Computed values

At the DFT-r2SCAN level, orthorhombic Cu$_2$F$_7$K (Immm) shows a largest site-resolved magnetic moment of 1.12 μ_B, a spontaneous magnetization of 0.00 T and an energy of the lowest non-ferromagnetic order relative to the ferromagnetic state of -192 meV per magnetic atom.
According to r2SCAN+U, monoclinic Na$_4$Ni$_3$O$_{10}$Sb$_2$ (C2/m) (remark: the magnetic order is undecided) has a largest site-resolved magnetic moment of 1.69 μ_B, a spontaneous magnetization of 0.32 T and an energy of the lowest non-ferromagnetic order relative to the ferromagnetic state of 0.0 meV per magnetic atom.
At the DFT-r2SCAN level, triclinic F$_7$Hg$_2$Na (P1) (remark: the magnetic order is undecided) shows a largest site-resolved magnetic moment of 0.20 μ_B, a spontaneous magnetization of 0.06 T, an abs((N_↑ − N_↓)/(N_↑ + N_↓)) at E$_F$ of 39 % and an energy of the lowest non-ferromagnetic order relative to the ferromagnetic state of 0.0 meV per magnetic atom.
At the r2SCAN+rVV10 level, rhombohedral Ni$_3$S$_2$Tl$_2$ (R$\bar{3}$m) (remark: the magnetic order is undecided) shows a largest site-resolved magnetic moment of 0.13 μ_B, a spontaneous magnetization of 0.04 T, an abs((N_↑ − N_↓)/(N_↑ + N_↓)) at E$_F$ of 5 % and an energy of the lowest non-ferromagnetic order relative to the ferromagnetic state of 1 meV per magnetic atom.
At the r2SCAN+U level, orthorhombic Cl$_2$Fe$_2$O$_3$Sr (Immm) shows a largest site-resolved magnetic moment of 3.71 μ_B, a spontaneous magnetization of 0.00 T and an energy of the lowest non-ferromagnetic order relative to the ferromagnetic state of -224 meV per magnetic atom.
According to DFT-r2SCAN, cubic AuGd$_3$N (Pm$\bar{3}$m) has a largest site-resolved magnetic moment of 7.04 μ_B, a spontaneous magnetization of 2.40 T, an abs((N_↑ − N_↓)/(N_↑ + N_↓)) at E$_F$ of 19 % and an energy of the lowest non-ferromagnetic order relative to the ferromagnetic state of 47 meV per magnetic atom.
At the r2SCAN+U level, monoclinic MoO$_5$SiSr (C2/c) shows a largest site-resolved magnetic moment of 1.07 μ_B, a spontaneous magnetization of 0.00 T and an energy of the lowest non-ferromagnetic order relative to the ferromagnetic state of -3 meV per magnetic atom.
At the DFT-PBE level, trigonal CaIr$_2$O$_6$ (P$\bar{3}$1m) shows a largest site-resolved magnetic moment of 0.64 μ_B, a spontaneous magnetization of 0.00 T and an energy of the lowest non-ferromagnetic order relative to the ferromagnetic state of -16.3 meV per magnetic atom.